Calculations on Sr$_4$Pd$_8$As$_4$BiSbP$_2$ (space group I4mm) with MACE-MPA-0 (machine-learned potential) yield a compression modulus of 69 GPa.
Calculations on Cr4FeRu3N2 (space group I4/mmm) with DFT-PBEsol yield a ΔE$_f$ of -0.14 eV/atom.